DFT results

With r²SCAN, we obtain for Y3NiAg2 (P4/mmm, No. 123) a lattice constant a of 3.487 Å, a lattice constant c of 10.95 Å, a density of 6.748 g/cm³ and a mean distance to the nearest neighbour of 3.033 Å.
Calculations on α-elemental boron (+1.6% biaxial strain in the (11-20) plane) with HSE yield a lattice constant a of 4.931 Å, a lattice constant c of 12.70 Å, a density of 2.442 g/cm³, a mean distance to the nearest neighbour of 1.729 Å, a shortest distance from B to its first shell of neighbours of 1.687 Å and a longest distance from B to its first shell of neighbours of 2.040 Å. In the lab, B (β-rhombohedral, R-3m) shows a density of 2.34 g/cm³ (grown with N2, under 0.2 wt% N). In the lab, unstrained B (α-rhombohedral, R-3m) shows a = 4.908, c = 12.567 Å (hexagonal cell).